With r2SCAN+rVV10, we obtain for orthorhombic La₃PSe₆ in Cmc2₁ a minimum phosphorus–selenium bond distance d_min of 2.29 Å and a minimum lanthanum–selenium bond distance d_min of 2.93 Å. Calculations on rhombohedral Hf₂SnB (hafnium tin boride) in R3̄m with r²SCAN yield a minimum hafnium–boron bond distance d_min of 2.35 Å and a minimum hafnium–tin bond distance d_min of 3.12 Å. With r²SCAN, we obtain for orthorhombic intermetallic Pd₂HfSn in Pmmn a minimum palladium–hafnium bond distance d_min of 2.78 Å and a minimum palladium–tin bond distance d_min of 2.81 Å. Calculations on monoclinic AgPbBiSe₃ (silver lead bismuth selenide) in P2₁/m with r2SCAN+rVV10 yield a minimum silver–selenium bond distance d_min of 2.68 Å, a minimum bismuth–selenium bond distance d_min of 2.84 Å and a minimum lead–selenium bond distance d_min of 3.05 Å.